{"formula": "FeSb2Se4", "sg": "P-1", "case": "As substituting for Se (site 2 of 4), 1 in 16", "xc": "PBEsol", "remark": "not the ground state", "a [Å]": 3.851, "length of lattice vector b [Å]": 6.549, "c [Å]": 13.56, "mean dopant–nearest-neighbour distance [Å]": 2.383, "per-atom volume change ΔV/V_0 [%]": -0.967}
{"formula": "GaAl5As3Sb3", "sg": "Pmm2", "case": "P substituting for Sb (site 3 of 3), 1 in 6", "xc": "r²SCAN", "a [Å]": 4.148, "length of lattice vector b [Å]": 4.152, "c [Å]": 17.54, "mean distance between the dopant and its 4 nearest neighbours [Å]": 2.405, "per-atom volume change ΔV/V_0 [%]": -3.003}
{"formula": "SrCa7", "sg": "Fm-3m", "case": "Zr substituting for Sr, 1 in 4", "xc": "r²SCAN", "a [Å]": 11.15, "mean distance between the dopant and its 12 nearest neighbours [Å]": 3.752, "per-atom volume change ΔV/V_0 [%]": -3.352}
{"formula": "In3GaAs3Sb", "sg": "P1", "xc": "r²SCAN", "a [Å]": 4.317, "length of lattice vector b [Å]": 7.488, "c [Å]": 7.515}
{"formula": "CaRuO4", "sg": "I41/amd", "case": "Os_{Ru}, substituted fraction x = 1/8", "xc": "HSE06", "a [Å]": 7.393, "c [Å]": 6.540, "mean distance between the dopant and its 4 nearest neighbours [Å]": 1.776, "per-atom volume change ΔV/V_0 [%]": 0.228}
{"formula": "Zr2MoCu", "sg": "Fm-3m", "case": "W substituting for Mo, 1 in 8", "xc": "r²SCAN", "a [Å]": 6.597, "mean distance between the dopant and its 8 nearest neighbours [Å]": 2.860, "per-atom volume change ΔV/V_0 [%]": 0.052}
{"formula": "W2Mo2S7Te", "sg": "Pm", "case": "Bi_{Mo} (next to 5 S and 1 Te), substituted fraction x = 1/4", "xc": "r²SCAN+D3(BJ)", "a [Å]": 5.663, "length of lattice vector b [Å]": 3.305, "c [Å]": 12.79, "mean distance between the dopant and its 6 nearest neighbours [Å]": 2.714, "per-atom volume change ΔV/V_0 [%]": 5.343}
{"formula": "In9Ga2Sn", "sg": "Pmmm", "xc": "r²SCAN", "a [Å]": 4.334, "length of lattice vector b [Å]": 4.976, "c [Å]": 13.94}
{"formula": "Ti6FeIn2", "sg": "P-62m", "case": "Zr_{Ti} (13-fold site), substituted fraction x = 1/18", "xc": "r²SCAN", "a [Å]": 7.653, "c [Å]": 3.153, "mean distance between the dopant and its 13 nearest neighbours [Å]": 3.054, "per-atom volume change ΔV/V_0 [%]": 1.454}
{"formula": "In4Al3P5Sb2", "sg": "Cm", "case": "Ga_{Al} (site 3 of 3), Ga doping level: 11.1%", "xc": "HSE06", "a [Å]": 18.14, "length of lattice vector b [Å]": 4.167, "c [Å]": 10.23, "mean distance between the dopant and its 4 nearest neighbours [Å]": 2.505, "per-atom volume change ΔV/V_0 [%]": -0.069}
{"formula": "orthorhombic Cu2ZnSiSe4", "case": "Cr_{Si}, substituted fraction x = 1/4", "xc": "r²SCAN", "a [Å]": 7.774, "length of lattice vector b [Å]": 6.764, "c [Å]": 6.457, "mean distance between the dopant and its 4 nearest neighbours [Å]": 2.372, "per-atom volume change ΔV/V_0 [%]": 0.447}
{"formula": "delafossite CuGaO2", "sg": "R-3m", "case": "Mo substituting for Ga, 14.3% Mo", "xc": "HSE06", "a [Å]": 3.027, "c [Å]": 17.14, "mean distance between the dopant and its 6 nearest neighbours [Å]": 2.102, "per-atom volume change ΔV/V_0 [%]": 2.673}